B3LYP-D4/C-PCM with 12 explicit outer waters run on aqueous [Hf(C2H4NO2)(C2H5NO2)(OH)(H2O)3]²⁺ ion, pentagonal bipyramidal, singlet, ligand bound by 1 amine N and 2 carboxyl O, protonated at amine N; ligand, in any protonation state: glycinate finished: mean Hf–O_carboxyl distance = 2.175 Å, mean coordination bond length ⟨Hf–N(amine)⟩ = 2.351 Å, Hf–O(H) bond length (avg.) = 1.949 Å, average Hf–OH₂ bond length = 2.249 Å, number of H-bonds donated by the solute to the outer waters = 9, number of H-bonds accepted by the solute from the outer waters = 5